* a Σ11(113) grain boundary in Cu with S in hole 3: r²SCAN (our DFT code, relaxing) mean segregation energy ΔE_seg per point defect -0.24 eV, γ_GB -0.00213 J m⁻², GB excess volume 1.66 Å, specific resistance 1.130 fΩ m²
* S for Si in plane 4 (site 1, with 1 Ge and 3 Si as neighbours) at a contact of amorphous Ti0.33(Si,Ge)0.67 on Si0.5Ge0.5, sample 4: PET-MAD (a learned potential, unrelaxed) impurity segregation energy from the bulk -0.0443 eV
* Σ13(134) grain boundary in Ir with H at interstitial sites 2 and 3, S at the roomy substitutional site and Si at the tight substitutional site: r²SCAN (our DFT code, on a learned potential's structure) specific resistance 1.022 fΩ m²
* O/Ni/Cu/Ni(111) at +4.1% strain: the mean of r²SCAN and BEEF-vdW (remark: may be unconverged) work function change at 1/4 ML 0.74 eV
* Si⁰–Ge–O diffusion step of silicon at the interface between (001)-oriented silicon and SiO2 with substitutional germanium at the Si³⁺ position (structural model A, entry 1, 2.39 Å Si–Si separation, 118° Si–O–Si angle): HSE06 (CP2K, on a learned potential's structure) ΔE_f referenced to the same atom in the Si crystal 3.71 eV, E_final − E_initial for the jump -0.700 eV
* C-doped Cu Σ11(113) GB (interstitial site 1 plus loose substitutional site, 3× cell): r²SCAN (CP2K, on a learned potential's structure) specific resistance 0.6207 fΩ m²
* a Σ3(111) grain boundary in Ir with C in hole 1: r²SCAN mean segregation energy ΔE_seg per point defect -0.484 eV, γ_GB -1.04 J m⁻², GB excess volume 0.923 Å, specific resistance 0.4975 fΩ m²
* O/Ir(111): BEEF-vdW (VASP) O adatom adsorption energy (1/4 ML) -1.42 eV, adsorption energy of oxygen on increasing the coverage from 1/4 to 1/2 ML -1.16 eV, ΔE_ads(O, 1/2 → 1 ML) -0.266 eV, work function change at 1/4 ML 0.53 eV
* Tl hopping along Si¹⁺-O-Si⁴⁺ at a Si(110)/SiO2 interface, model A (across 33: Si-O-Si 160°) at -2.2% strain: PET-MAD (a learned potential) ΔE_f referenced to the same atom in the Si crystal 0.841 eV, E_final − E_initial for the jump 3.16 eV
* boron migrating along Si⁰-Si¹⁺-O at the interface between (110)-oriented silicon and SiO2 (structure E with a charge of +1, entry no. 47, 2.34 Å Si-Si bond, 145° Si-O-Si angle): HSE06 formation energy ΔE_f w.r.t. the atom in c-Si and a host carrying the same net charge 1.98 eV, E_final − E_initial for the jump -2.20 eV, hopping barrier 0.223 eV
* N hopping along O-Si⁴⁺-NH(for O) in amorphous SiO2, model C (around 33: Si-O-Si 126° and 155°): r²SCAN (VASP, on a learned potential's structure) E_final − E_initial for the jump -0.794 eV, hopping barrier 1.86 eV
* O adsorbed on monolayer Ag on Au(111) under +2% strain: the mean of r²SCAN and BEEF-vdW O adatom adsorption energy (1/4 ML) -0.538 eV, work function change at 1/4 ML 1.1 eV, energy of interchanging the first and second layers of the O-covered surface 0.001 eV/atom